Computed values

| compound | case | method | remark | result |
|---|---|---|---|---|
| (101) surface of α-cristobalite SiO<sub>2</sub> with 4.9 Q³ silanols/nm² | band of the symmetric O-H stretch of hydrogen-bonded OH2 bonded to La (one mode per cell) at the reacting site before the step La-O-H* + HfCl4 → La-O-HfCl3* + HCl (earlier: LaCp3 binds at O-H and loses Cp as CpH, then H2O replaces the grafted group's Cp with OH, releasing CpH (twice)), A<sub>cell</sub> = 1.6 nm² | r2SCAN+rVV10 | other bonds also changed, which the equation doesn't show | mean bond distance of the stretching bonds 0.973 Å; Cartesian spring constant between the bonded atoms along the internuclear axis 44.5 eV/Å²; length of the H···O hydrogen bond 2.02 Å |
| β-Si<sub>3</sub>N<sub>4</sub>(0001) with 6.0 NH<sub>2</sub>/nm² and 6.0 NH/nm² | band of the N-H stretch of hydrogen-bonded NH bonded to two Si (one mode per cell) at the reacting site after the step N-HfCl(NH2)2* + NH3 → N-Hf(NH2)3* + HCl (earlier: HfCl4 binds at N-H and loses Cl as HCl, then NH3 replaces the grafted group's Cl with NH2, releasing HCl (twice)), A<sub>cell</sub> = 1.5 nm² | rev-vdW-DF2 | the product may have lower forms | mean bond distance of the stretching bonds 1.034 Å |